{"formula": "cubic RhAl (rhodium aluminide)", "sg": "Pm-3m", "case": "zinc impurity atoms dissolved, rich limits from the elemental reference phases or the onset of spontaneous vacancy formation, neglecting secondary compound phases", "xc": "RPBE on r2SCAN geometries", "remark": "the same calculation in r2SCAN missed its lab check; this route is in doubt", "equilibrium activation energy of diffusion by Rh vacancies, from its most stable site (Rh-rich) [eV]": 8.10, "equilibrium activation energy of diffusion by Rh vacancies, from its most stable site (Al-rich) [eV]": 3.34}
{"formula": "orthorhombic RhSi (rhodium silicide)", "sg": "Pnma", "case": "manganese impurity atoms dissolved, rich limits from the elemental reference phases or the onset of spontaneous vacancy formation, neglecting secondary compound phases", "xc": "RPBE on r2SCAN geometries", "remark": "the same calculation in r2SCAN missed its lab check; this route is in doubt", "equilibrium activation energy of diffusion by Rh vacancies, from its most stable site (Rh-rich) [eV]": 5.72, "equilibrium activation energy of diffusion by Rh vacancies, from its most stable site (Si-rich) [eV]": 3.59}